Simulation summary

hexagonal LaSc$_{3}$ (P6$_{3}$/mmc, No. 194) by PBE => magnetic moment 0.0 Bohr magnetons per atom
NO2 (P-1) by r2SCAN+D4 => calculated density 1.93 g/cm^3, formation energy with respect to competing phases 83 meV per atom [lab value: NO2 (solid, Im-3): density = 1.979 g/cm³ (78 K)]
CrV2O4 (P4122) by r2SCAN+U => magnetic moment 0.0 Bohr magnetons per atom
cubic Cs$_{2}$NaTiCl$_{6}$ (Fm-3m, No. 225) by PBE => magnetic moment 0.1 Bohr magnetons per atom
EuPt2H6 (P4/mmm) by r2SCAN => bulk modulus 105 GPa
orthorhombic MnFe$_{3}$O$_{5}$ (Cmcm, No. 63) by r2SCAN+U+rVV10 => volume per atom 10 Å³ per atom
cubic Sr$_{2}$AlAsO$_{6}$ (Fm-3m, No. 225) by TASK => calculated direct–fundamental bandgap difference (TASK) 0.00 eV
orthorhombic TlCuTe (Pnma, No. 62) by r2SCAN+rVV10 => calculated density 9.07 g/cm^3, formation energy with respect to competing phases 51 meV per atom, cohesive energy 3.16 eV atom⁻¹
hexagonal GdAgSi (P-6m2, No. 187) by r2SCAN => maximum local moment m$_{max}$ 7.18 Bohr magnetons, saturation magnetic polarisation J$_{s}$ 1.37 T, absolute spin polarisation at the Fermi level 5 %, lowest energy among non-FM spin configurations, referenced to FM 21 meV per magnetic atom
ScPtAs (Pnma) by r2SCAN => E$_{f}$ -1.2 eV atom⁻¹
rhombohedral NaLaRu$_{2}$O$_{6}$ (R32, No. 155) by r2SCAN => calculated density 6.54 g/cm^3, cohesive energy 5.40 eV atom⁻¹, total density of states (TDOS) at E$_{F}$ 0.296 per eV per atom
trigonal Li$_{2}$BaHfGe$_{2}$O$_{8}$ (P-3, No. 147) by HSE06 => calculated E$_{g}$ (direct) 5.65 eV, calculated density 5.77 g/cm^3, formation energy with respect to competing phases 17 meV per atom
monoclinic S$_{2}$N$_{2}$ (P2$_{1}$/c, No. 14) by HSE06 => calculated bandgap 3.8 eV
Lu2TaO4(AsO4) (I-4) by HSE06 => calculated bandgap 6.1 eV
Li6CoOF6 (I4/mmm) by r2SCAN+U => volume per atom 8 Å³ per atom
hexagonal Ti$_{2}$CP (P6$_{3}$/mmc, No. 194) by PBE => volume per atom 13 Å³ per atom